First-principles data

a-SiO2 with a surface OH coverage of 4.1 per nm², (cyclopentadienyl)tris(dimethylamido)hafnium adsorbed on a full inhibitor layer of trimethoxy(phenyl)silane (bound by SiPh(OMe)3 + H* → SiC8H11O2* + CH4O; 2.1 per nm²), less one molecule per cell,, 1.45 nm² cell by ωB97M-V//r2SCAN+rVV10 (remark: not checked against measurements; one patch of a glass that a learned potential made; the reference layer relaxed to a lower form; the slab has a lower form) => adsorption energy of the intact molecule, negative when bound -1.20 eV
β-phase Si3N4(0001) covered by 6.0 OH and 6.0 NH per nm², tetrakis(dimethylamido)molybdenum adsorbed, 1.50 nm² cell by rev-vdW-DF2//r2SCAN+rVV10 (remark: not checked against measurements; the slab has a lower form) => adsorption energy of the intact molecule, negative when bound -0.80 eV
clean Ru(0001) surface, tricarbonyl(trimethylenemethane)ruthenium adsorbed on a full inhibitor layer of 1,2,4-triazole (bound by triazole → C2H3N3*; 3.8 per nm²), 1.57 nm² cell by optB88-vdW//r2SCAN+rVV10 (remark: not checked against measurements; the adsorbed precursor has a lower state, perhaps behind a barrier) => adsorption energy of the intact molecule, negative when bound -0.78 eV
clean W(110) surface, Mo(CO)6 adsorbed on a full inhibitor layer of (dimethylamino)trimethylsilane (bound by SiMe3(NMe2) → SiC5H14N* + ½ H2; 2.0 per nm²), 1.48 nm² cell by r2SCAN+rVV10 (remark: not checked against measurements; it binds more strongly between the inhibitors) => adsorption energy of the intact molecule, negative when bound -0.47 eV
amorphous Al2O3 with 7.2 OH per nm², trimethylaluminium adsorbed on a full inhibitor layer of aniline (bound by aniline + OH* → C6H6N* + H2O; 4.5 per nm²), 1.11 nm² cell by rev-vdW-DF2//r2SCAN+rVV10 (remark: not checked against measurements; one patch of a glass that a learned potential made; the slab has a lower form) => adsorption energy of the intact molecule, negative when bound -0.38 eV